Computed values

LAK on r2SCAN geometries gives a Zn atom (neighbours O at 1.91, 1.93, 1.97 and 2.09 Å; nearest metal Ga at 3.06 Å; 4.44 Å from the defect) at an O vacancy holding one H (charge 0; as H on metal; the missing O was bonded to 2 Ga and 1 Zn; nearest metals Ga at 1.9 Å, Zn at 2.5 Å, Ga at 2.9 Å, Ga at 3.0 Å and In at 3.6 Å) in a-InGaZnO<sub>4</sub> (remark: not checked against measurements; a learned potential made the glass; the isotropic part lacks core polarization; this form is never the stable one in HSE06) an isotropic ⁶⁷Zn hyperfine coupling of 10.7 MHz, a principal ⁶⁷Zn hyperfine value (smallest in size) of 10.0 MHz, a principal ⁶⁷Zn hyperfine value (middle in size) of 10.1 MHz and a principal ⁶⁷Zn hyperfine value (largest in size) of 11.9 MHz.